Calculated properties

formula & space group & case & functional & result & observed \\
\hline
ordered Ga$_{0.6}$Al$_{0.4}$Sb & Cm, no. 8 & - & DFT-PBE & calculated widest gap near the Fermi level 0.293 eV; calculated gap between filled and empty levels 0.293 eV & Ga0.6Al0.4Sb (alloy, F-43m): band gap = 1.16 eV (300 K, cast ingot, p-type 8.6e17 to 2.8e18 cm-3, optical) \\
Re$_{2}$BiCsO$_{8}$ & P$\bar{3}$m1, no. 164 & - & DFT-r2SCAN & volume 22 Å³ per atom & - \\
CsCl-type CoBe(110) & - & film 3.6 angstroms in thickness & DFT-PBEsol & surface energy 3.0 J/m² & - \\
AuRuGe$_{2}$(100) & Pmn2$_{1}$, no. 31 & film 7.3 angstroms in thickness & PET-OMat-S (machine-learned potential) & surface energy 1.1 J/m² & - \\